According to SevenNet-l3i5 (machine-learned potential), GeBiSbTe4 (#3) (+1.2% (001) biaxial strain) has a mean atomic volume of 34.3 A^3/atom.